Simulation summary

| Crystal | Case | Functional | Remark | Result |
|---|---|---|---|---|
| clean (010) surface of β-Ga<sub>2</sub>O<sub>3</sub> | Zn atom (in C2H5Zn; bonded to C, and to 2 O and Ga of the surface) of reacted ZnEt2 (split into C2H5Zn (on Ga and O) and C2H5 (on Ga)), coverage 0.73 per nm² | HSE06 ΔSCF on r2SCAN+rVV10 geometries | not checked against measurements; the surface is metastable, as it has a lower form; other products may be lower | Zn 2p3/2 XPS shift relative to Zn bonded to 2 C in diethylzinc vapor 0.31 eV |
| ZnO(0001) (wurtzite, hydroxylated, 5.6 bridging OH/nm²) | surface Zn atom (bonded to 3 O, and to O of the adsorbate; 1.5 Å below the adsorbate-free surface's top heavy atom) beside the adsorbed product of the step O-ZnMe* + H2O → O-Zn(OH)* + CH4 (earlier: ZnMe2 binds at O-H and loses Me as CH4), coverage 0.92 per nm² | HSE06 ΔSCF on r2SCAN+rVV10 geometries | its lab check passed, but had no case like this; the slab has an unscreened polarization field; the slab's own field lowers the top's lines by roughly 0.2 eV against the substrate's; the product may have lower forms | Zn 2p3/2 binding energy shift relative to the substrate peak 0.09 eV |